First-principles data

compound	space group	theory	magnetic moment per atom [μB per atom]
CsK$_{4}$Ba	P-3m1	r2SCAN	0.0
NiGaAl$_{2}$	Pnma	r2SCAN	0.0
NbW$_{5}$B$_{3}$	Ima2	r2SCAN+rVV10	0.0
KBaInTe$_{2}$	R3m	r2SCAN	0.0
Zr3Zn	Pm-3m	r2SCAN+rVV10	0.0
SrCa$_{3}$Al$_{4}$Si$_{4}$	P-6m2	r2SCAN	0.0
Cd3GaSbSe2S	Pmm2	r2SCAN	0.0
Se$_{2}$S	C2/m	r2SCAN+rVV10	0.0